| crystal | space group | case | method | remark | result |
|---|---|---|---|---|---|
| Li2MgAs2 | R-3m | - | r2SCAN+rVV10 | the crystal is unstable | energy release (−ΔE) on reactive uptake of O₂ 10.09 eV per molecule |
| Cu₂Se | C2/m | - | r2SCAN+rVV10 | the crystal is unstable | energy release (−ΔE) on reactive uptake of O₂ 3.92 eV per molecule |
| ZnTiN2 | Cc | - | DFT (r2SCAN) | - | energy release (−ΔE) on reactive uptake of O₂ 6.05 eV per molecule; gravimetric O₂ uptake in the first step 34.0 % |
| In₂CuLiTe₄ | I-4 | - | r2SCAN+rVV10 | the crystal is unstable | energy release (−ΔE) on reactive uptake of O₂ 5.06 eV per molecule |
| In₂ZnS₄ | I-4 | - | DFT (r2SCAN) | - | energy release (−ΔE) on reactive uptake of O₂ 3.91 eV per molecule; gravimetric O₂ uptake in the first step 45.4 % |
| HgAs₂S₄ | C2 | species: O2, start: crystal | r2SCANh | the crystal is unstable | energy release (−ΔE) on reactive uptake of O₂ 3.79 eV per molecule |
| molybdenite (MoS₂) | P6₃/mmc | - | r2SCAN+rVV10 | - | energy release (−ΔE) on reactive uptake of O₂ 3.67 eV per molecule; gravimetric O₂ uptake in the first step 40.0 % |